{"compound": "K2GeF6", "space_group": "P-3m1", "system": "Ga on Ge's site", "method": "DFT-HSE06", "remark": "further charges may be stable", "acceptor ionization energy (-/0) [eV]": 1.90, "charge-state transition level (-/0) under the CBM [eV]": 6.84}
{"compound": "kesterite Ag2ZnGeS4", "space_group": "I-4", "system": "N on S's site, in the growth that favours it most", "method": "r2SCAN with HSE06 band edges", "formation energy ΔEf with the Fermi level at the center of the bandgap [eV]": 2.77}
{"compound": "Pr5Si2O17Se3F", "space_group": "P-1", "system": "O-on-F antisite defect", "method": "DFT-HSE06", "remark": "4f levels left out", "charge-state transition level (0/+) referenced to the VBM [eV]": 0.58, "donor ionization energy (0/+) [eV]": 5.00, "acceptor ionization energy (-/0) [eV]": 1.23, "charge-state transition level (-/0) under the CBM [eV]": 4.35}
{"compound": "Ba2Si3O8", "space_group": "P21/c", "system": "missing O atom, Wyck. 4e, frac. coords [0.23, 0.23, 0.48]", "method": "r2SCAN with HSE06 band edges", "remark": "further charges may be stable", "N_unpaired (q = +2)": 0.00, "N_unpaired (q = +1)": 1, "N_unpaired (q = 0)": 0.00}
{"compound": "Sn2K2O3 (100)", "space_group": "I213", "system": "terminated by O over Sn4O2, from the bulk band edges", "method": "DFT-r2SCAN", "remark": "The ionisation energy lies outside the usual range, so it may be wrong", "valence band maximum below the vacuum level [eV]": 3.38}
{"compound": "orthorhombic perovskite ZrSrO3", "space_group": "Pnma", "system": "native O interstitial, in the growth regime where the defect forms most readily", "method": "r2SCAN with HSE06 band edges", "formation energy ΔEf with the Fermi level at the center of the bandgap [eV]": 2.00}
{"compound": "Y2SrO4 (130)", "space_group": "Cmcm", "system": "terminated by SrO over 2 O, from the bulk band edges", "method": "DFT-HSE06", "valence band maximum below the vacuum level [eV]": 5.31}
{"compound": "Sn2S3 (001)", "space_group": "P21/m", "system": "terminated by S over Sn, from the bulk band edges", "lab value": "Sn2S3 (Pnma): electron affinity 3.56 eV (single crystal, 300 K, XPS and IPES)", "method": "DFT-HSE06", "electron affinity (EA) [eV]": 4.89}
{"compound": "Al16Ru7Zr6 (111)", "space_group": "Fm-3m", "system": "terminated by a half layer of Zr over 3 Al", "method": "DFT-r2SCAN", "vacuum work function [eV]": 3.84}
{"compound": "Al2Cu2SeS3", "space_group": "C2", "system": "Se-on-S antisite defect, 4c site at fractional coordinates (0.25, 0.27, 0.74), growth optimized for forming this defect", "method": "r2SCAN with HSE06 band edges", "defect formation energy ΔHD,q (q = 0, EF = EV) [eV]": 0.02, "defect formation energy ΔHD,q (q = -1, EF = EV) [eV]": 3.53, "defect formation energy ΔHD,q (q = -2, EF = EV) [eV]": 6.70}
{"compound": "GaKH4", "space_group": "Pnma", "system": "native H interstitial", "method": "DFT-HSE06", "charge-state transition level (-/+) referenced to the VBM [eV]": 4.11, "charge-state transition level (-/+) under the CBM [eV]": 2.13}
{"compound": "rocksalt MgO", "system": "interstitial Cl diffusion, q=-1", "method": "RPA+ on HSE06's orbitals", "remark": "this method missed its lab check", "three-dimensional diffusion barrier [eV]": 0.99}